Computed values

Within DFT (r2SCAN), In3Ga8Sn3 in Immm is found to have a width of hyperbolic range of 0.00 eV and a mean interband ε2 from 800 to 2500 nm of 94.
Cs2MnVSe4 in Fddd was studied in r²SCAN+rVV10, where its largest spin moment within a sphere equals 4.05 μB.
NaMn(CO3)2 in P-1 was studied in r²SCAN+U, where its formation energy equals -1.8 eV/atom.
Rb2KNaI4 in P2/m was studied in hybrid DFT (HSE06), where its computed least direct gap equals 4.77 eV, its computed band gap with spin-orbit coupling equals 4.42 eV and its computed least direct gap with spin-orbit coupling equals 4.42 eV.
Within r²SCAN+rVV10, CsCoTiSe3 in P21/m is found to have a formation energy of -1.1 eV/atom.
Within hybrid DFT (HSE06), La4SnGeTe2 in P2/m is found to have a computed band gap with spin-orbit coupling of 0.00 eV.
AgNi2RuO6 in R3 was studied in r²SCAN+U, where its mean Bader basin volume (Ag) equals 13.4 Å³, its mean Bader basin volume (Ni) equals 8.6 Å³, its mean Bader basin volume (Ru) equals 9.9 Å³ and its mean Bader basin volume (O) equals 11.0 Å³.
Within DFT (r2SCAN), TlPm(SeO3)2 in C2/c is found to have a formation energy of -1.7 eV/atom.